DFT results

Task: estimate the LDA result for monoclinic Ga2Al4N3As3 (space group No. 8).
Answer: mean density of states in a window of roughly ±0.4 eV centred on EF 0.086 states/eV per atom

Q: What does PBEsol give for monoclinic MgAuF4 (space group No. 14)?
A: The mean density of states in a window of roughly ±0.4 eV centred on EF is 0.289 states/eV per atom.